Simulation summary

| Compound | Symmetry | System | Functional | Remark | Result |
|---|---|---|---|---|---|
| a-SiO₂ (4.1 OH/nm²) | - | hexanethiol adsorbed, simulation cell cross-section 1.45 nm² | rev-vdW-DF2//r2SCAN+rVV10 | not checked against measurements; one patch of a glass that a learned potential made; the slab has a lower form | energy of molecular adsorption, with negative values meaning bound -0.99 eV |
| InP(110) (clean surface) | - | adsorbed product of the step SiMe3(NMe2) → SiMe3* + NMe2*, adsorbate coverage of 0.68 per nm² | r2SCAN on r2SCAN+rVV10 geometries | the product may have lower forms | vacuum level (VL) shift due to the adsorbate, referenced to the adsorbate-free surface -0.31 eV |
| bare TiN(100) | - | MoF6 adsorbed on a full inhibitor layer of bis(dimethylamino)dimethylsilane (bound by SiMe2(NMe2)2 → SiC4H12N* + C2H6N*; 1.1 per nm²), 1.78 nm² cell | transition-state theory on optB88-vdW//r2SCAN+rVV10 | not checked against measurements; its electronic state is in doubt; with estimated vibrations | Arrhenius E_des for intact molecular desorption at 400 °C 4.49 eV; lg(k_des/s⁻¹), molecular desorption, T = 250 °C -25.5; lg(k_des/s⁻¹), molecular desorption, T = 400 °C -15.9; lg(k_des/s⁻¹), molecular desorption, T = 550 °C -9.7 |
| Sr2Pb3 | P4/mbm | r2SCAN structure | PBEsol + Boltzmann transport with a constant mean free path | not checked against measurements | three-axis average of the transverse orbital MR at a field-mean free path product of 100 T nm 2.3 %; three-axis average of the transverse orbital MR at a field-mean free path product of 1000 T nm 41 %; orbital Δρ∥/ρ0 averaged over three axes at Bℓ = 100 T·nm 1.0 %; orbital Δρ∥/ρ0 averaged over three axes at Bℓ = 1000 T·nm 15 % |
| surface reaction CCHCHCCHC(ads) → CHCCHCHC(ads) + C(ads) on iodine-covered Rh(111) (3.0 I atoms/nm²) | - | cell cross-section 1.01 nm^2 | r2SCAN+rVV10//rev-vdW-DF2 | the same calculation in rev-vdW-DF2 missed its lab check on clean surfaces' barriers; the slab's lower magnetic state isn't used | ETS − EIS, with the adsorbed reactant as initial state 1.36 eV; reverse activation barrier from the separately adsorbed products 1.45 eV; change in transition-state energy from the clean surface, with both energies relative to the gas 0.56 eV |
| gas-phase dissociative ionization e⁻ + HfCl2(OMe)2 → HfCl(OMe)2 + Cl⁺ + 2 e⁻ | - | - | r2SCAN-D4//ωB97X-D3(BJ) | not checked against measurements | thermodynamic threshold (T = 0 K) 18.35 eV |
| C interstitial at the Σ3 [1-10](111) symmetrical tilt boundary of bcc W | - | coverage of 1 C per 0.17 nm² of grain boundary, strained in tension perpendicular to the boundary at 0 K without Poisson contraction, 30-site bicrystal supercell with a smallest lateral dimension of 4.5 Å and boundaries separated by 14 Å | r2SCAN | not checked against measurements; the boundary with C gave way in part first, so it may depend much on the loading steps; too small to tell from the scatter between runs | theoretical tensile strength change compared with the solute-free boundary 1.4 % |
| gaseous [Sc(OSiMe3)3]2 | - | - | PBE0-D3(BJ) | - | shortest Sc–O bond distance between the central atom and a ligand 1.892 Å; max. Sc-O bond length (central atom to ligand) 2.064 Å; IAO atomic charge at the Sc center 1.42 e; q_Bader(Sc), central atom 2.13 e; d(M···M), M = central atom 3.128 Å |